Simulation summary

SiO2 [P42/mnm], rutile-type structure, in tension along [001], other stresses relaxed by r2SCAN meta-GGA → Young's modulus (at small strain) 648 GPa
reaction Ti(CH3NCH2)(N(CH3)2)2(Cp)* → Ti(N(CH3)2)2(Cp)* + CH3NCH2* on Si-terminated TiSi(210) (axes b < c < a) by rev-vdW-DF2 (remark: this method missed its lab check; the barrier may be too low, as DFT didn't follow the whole path) → activation barrier from the adsorbed reactant 0.17 eV
alpha-Al2O3, interstitial H atom paired with Zr on the Al site (H_i–Zr_Al), charge -1, spin 1/2, about C1 symmetry, nucleus: Al with 6 O at 1.82 to 1.98 Å, 3.63 Å from the atom with the most spin by DD-PBE0 on HSE06 geometries (remark: the isotropic part lacks core polarization) → isotropic ²⁷Al hyperfine coupling a 16.4 MHz, axial ²⁷Al hyperfine coupling b (A∥ = a + 2b) 0.85 MHz
the reaction HCOOH* → CHOH* + O* on Mo(321) precovered with 6.3 Br per nm², 1.11 nm² cell by harmonic transition-state theory on rev-vdW-DF2 (remark: this method missed its lab check on clean surfaces' barriers; any barrier to entering the layer is left out) → log10 of the reaction probability per collision from the gas (300 °C, if the layer doesn't block it) -0.2
non-crystalline In–Ga–Zn oxide with [In]:[Ga]:[Zn] = 5:1:6, Ga atom (bonded to 4 O at 1.79 to 1.95 Å), pristine, quenched model 6 by r2SCAN with semicore states (remark: such values missed their lab check; a learned potential made the glass) → quadrupole coupling C_Q of ⁷¹Ga 23.0 MHz
RuSi [Pm-3m], W migration by the vacancy mechanism, on Ru's site, paired with a vacancy of Ru by r2SCAN meta-GGA (remark: not checked against measurements; may not be converged with the cell's size) → solute-vacancy binding energy (positive if they attract) -0.17 eV
an O vacancy holding one H in amorphous In-Al-Zn oxide (In:Al:Zn = 3:1:2), charge 0, with H bonded to Zn at 1.85 Å, In at 2.12 Å, In at 2.29 Å, and 2.51 Å from the nearest O by r2SCAN meta-GGA (remark: a learned potential made the glass) → Bader charge of H -0.50 e
Re diffusion along the (10-12)[1-210] symmetric tilt grain boundary in hcp Ru by RPBE (remark: the same calculation in r2SCAN missed its lab check) → activation energy including any defect formation (along [1-210]) 3.58 eV, activation energy including any defect formation (along [10-1-1]) 4.01 eV, activation energy in the easiest direction minus the bulk's -1.36 eV, activation energy in the easiest direction minus the bulk's, plus the segregation energy -1.41 eV